Computed values

At the HSE06 hybrid DFT level, HfSiO4 (#141) shows a calculated VBM–CBM gap of 7.23 eV. Experimentally, HfSiO4 (amorphous) has a band gap of 6.0 eV.